## zirconium diselenide (P63mc)
TASK results
electron effective mass: 0.64 m₀

## Li8Ba2Bi3Sb (Pm)
DFT (PBEsol) results
remark: doubtful
electron effective mass: 0.37 m₀

## ScInGaCrO6 (R3)
DFT (r2SCAN) results
electron effective mass: 0.45 m₀

## Zr3MoN6 (Cmc21)
DFT (r2SCAN) results
electron effective mass: 0.97 m₀

## indium sulfide (Cmc21)
r²SCAN+D3(BJ)-ATM results
electron effective mass: 0.18 m₀

## Cd2Si2As3P (C2)
DFT (LDA) results
electron effective mass: 0.06 m₀

## Sr4MgZnSbAs3 (Cm)
DFT (r2SCAN) results
electron effective mass: 0.16 m₀

## Ba4SbTe2Br (I4/mmm)
DFT (r2SCAN) results
remark: doubtful
electron effective mass: 0.38 m₀

## ordered GaTe0.25S0.75 (Cm)
DFT (LDA) results
electron effective mass: 0.18 m₀

## Al2Ga2N3P (Pm)
mBJ results
electron effective mass: 0.26 m₀

## GaAl2As3 (Pmn21)
HISS results
remark: doubtful
electron effective mass: 0.32 m₀

## BiGaO3 (Pmc21)
r²SCAN+rVV10 results
electron effective mass: 0.41 m₀